Simulation summary

Within ωB97M-V//ωB97X-D3(BJ), cleavage of the NbH3–O bond in gas-phase Nb(O)H3 (remark: not checked against measurements; unsure, as CCSD(T) disagrees; a structure keeps a stray imaginary mode) is found to have a D_0 of 7.77 eV. the reaction CF3OO(g) → CF3(g) + O2(g) (parent molecule: trifluoromethylperoxyl radical) was studied in B2GP-PLYP-D3(BJ)//ωB97X-D3(BJ) (remark: not checked against measurements), where its D_0 equals 1.44 eV. Within CCSD(T)//ωB97X-D3(BJ), the gas-phase dissociation GeH2(OMe2) → GeH2 + Me2O (remark: not checked against measurements) is found to have a D_0 of 0.70 eV. the gas-phase dissociation CoCp(CO)(NH3) → CoCp(CO) + NH3 was studied in B2GP-PLYP-D3(BJ)//ωB97X-D3(BJ) (remark: not checked against measurements; the double hybrid and the other functionals disagree; a ground state's spin is unsure; spin-contaminated), where its D_0 equals -0.16 eV.